DFT results

| crystal | space group | case | theory | volume [Å³/atom] |
|---|---|---|---|---|
| TiNbAl2 | P4/mmm | superlattice with 3/3 periodicity | r2SCAN | 16.4 |